First-principles data

| Compound | Symmetry | System | Theory | Remark | Result |
|---|---|---|---|---|---|
| LaZnSi | P63/mmc | - | BLYP | doubtful: it includes the strain energy of another functional's geometry | E_form -0.54 eV atom⁻¹ |
| (0001)-oriented Ni3Ti-type TiPt3 surface | - | 6.7 Å film | optB86b-vdW | doubtful: it includes the strain energy of another functional's geometry | E_surf 2.20 J/m^2 |
| (100)-oriented Ca2Pd3 surface | P4/mbm | 3.5 Å film | HSE06 | - | calculated electronic band gap 0.00 eV |
| (10-10)-oriented MgCu3Ga2 surface | P63/mmc | 10.8 Å film | HSE06 | doubtful: it includes the strain energy of another functional's geometry | E_surf 1.23 J/m^2 |
| BaPdAgSb2 | P4/nmm | neutral vacant barium site, 30-atom cell | PBEsol | - | density of states within about 0.4 eV of the Fermi energy 0.410 states/eV per atom |
| CuInSeS | Cc | - | PBEsol+U | doubtful: it includes the strain energy of another functional's geometry | mixing energy relative to CuInSe2 and CuInS2 in the I-42d structure 2.210 meV/atom |
| tetragonal Nb4N3 | - | substitutional sodium impurity at the niobium site (5-fold site), 1 in 20 | SevenNet-0 (machine-learned potential) | - | ΔE_sub 1.35 eV |
| ScSbSe3 | R3m | - | r2SCAN+rVV10 | - | E_form -1.10 eV atom⁻¹ |
| NbCo | Pnma | - | r2SCAN | - | E_form -0.07 eV atom⁻¹ |
| K2ScTlCl6 | R3 | substitutional strontium impurity at the potassium site (site 1 of 2), 1 in 8 | PBEsol | - | ΔE_sub -0.19 eV |
| TaW4Ge2Si8 | I4/mmm | substitutional aluminum impurity at the silicon site (site 2 of 4), 6.25% Al | r2SCAN+SOC | - | density of states within about 0.4 eV of the Fermi energy 0.195 states/eV per atom |
| Cs3RbHg4 | P1 | - | PBEsol | - | calculated electronic band gap 0.00 eV |
| Co2Pt2Ni3 | C2/m | (100) surface, 4.0 Å film | PBEsol | - | mean NN distance 2.414 Å; film thickness measured between the outermost atomic centers 2.942 Å; smallest interatomic separation 2.379 Å |
| antiperovskite Ca3SnO | - | substitutional germanium impurity at the tin site, 1 in 8 | vdW-DF-cx | - | ΔE_sub 0.33 eV |
| ZrTaAlC | P63mc | - | HSE06 | - | calculated electronic band gap 0.00 eV |
| Sc3PdCu8 | P3m1 | neutral Pd-on-Sc antisite (next to 12 Cu and 4 Sc), 36-atom cell | r2SCAN | - | density of states within about 0.4 eV of the Fermi energy 0.547 states/eV per atom |
| (010)-oriented SrCa2Te3 surface | Immm | 16.1 Å film | SCAN+rVV10 | - | electron affinity 2.70 eV |
| RhPtGe2 | Pmn21 | - | vdW-DF3-opt1 | - | density of states within about 0.4 eV of the Fermi energy 0.252 states/eV per atom |
| CsCaN3O6 | R3 | substitutional rubidium impurity at the cesium site, 1 in 4 | HSE06 | - | lattice parameter a 7.896 Å; c-axis length 9.654 Å; average of the 24 shortest interatomic distances from the doping site 3.605 Å; atomic volume change ΔΩ/Ω_0 -1.131 % |
| Y3Sc3In2N8 | Pm | Hg substituting for In (site 1 of 2), 1 in 4 | optB86b-vdW | doubtful: the moment doesn't fit the electron count, so bands are partly filled on this k-mesh | net spin magnetisation per cell 0.625 μB; largest atomic spin magnetic moment 0.063 μB |
| Ti6NiAs2 | - | thin film exposing the (10-10) face, about 12 Å thick (on the ordered crystal's own axes) | r2SCAN | doubtful | WF 3.76 eV |
| (101)-oriented RhCu2Al3 surface | P4/mmm | 11.4 Å film | r2SCAN | - | mean NN distance 2.512 Å; film thickness measured between the outermost atomic centers 10.24 Å; smallest interatomic separation 2.444 Å |
| (11-20)-oriented Ti4C3O surface | R-3m | 6.1 Å film | PBEsol | - | WF 3.69 eV |
| Al2PSb | I-42d | - | HSE06 | - | E_form -0.47 eV atom⁻¹ |
| Ga2Al3N5 | Imm2 | - | PET-OMat-S (machine-learned potential) | - | Debye temperature from elastic wave velocities 767.7 K |
| CrFePt6 | P4/mmm | - | MS-B86bl | - | density of states within about 0.4 eV of the Fermi energy 0.967 states/eV per atom; spin polarization P close to the Fermi level 24.11 %; largest atomic spin magnetic moment 3.466 μB |
| WCo3Al2 | P4/mmm | - | PBEsol | - | lattice parameter a 2.738 Å; c-axis length 9.357 Å; volumetric mass density 9.818 g/cm³; mean NN distance 2.458 Å; smallest interatomic separation 2.424 Å |
| Sn4Bi2P | R-3m | (10-11) surface, 11.0 Å film | HSE06 | doubtful: it includes the strain energy of another functional's geometry | E_surf 0.38 J/m^2 |
| (11-20)-oriented RbCrSe2 surface | P-3m1 | 7.6 Å film | rSCAN | - | electron affinity 3.12 eV |
| ScGa2Al3N6 | P3m1 | substitutional oxygen impurity at the nitrogen site (site 4 of 6), 1 in 18 | HSE06 | doubtful | net spin magnetisation per cell 0.500 μB; largest atomic spin magnetic moment 0.074 μB |
| Mg5MnS6 | C2/m | neutral vacant magnesium site (site 2 of 3), 36-atom cell | r2SCAN+rVV10 | - | net spin magnetisation per cell 13 μB; largest atomic spin magnetic moment 4.476 μB |
| (10-10)-oriented Sr6ZnBi2 surface | P-62m | 22.9 Å film | r2SCAN | - | E_surf 0.41 J/m^2 |